Computed values

* MgKCsS2 (space group P-4m2, No. 115): PET-OMAD-S (machine-learned potential) bulk modulus 31 GPa
* Al4PAs2Sb (space group Cm, No. 8): PBE (remark: doubtful) effective mass of electrons 0.34 m₀
* ZnMg2O3 (space group Immm, No. 71), ε_biax = +2% in the (010) plane, all other strains zero: HSE06@PBE calculated VBM–CBM gap 4.16 eV
* InLiSe (space group C2/m): PBE+D3 DOS near EF (about ±0.4 eV) 0.153 states/eV per atom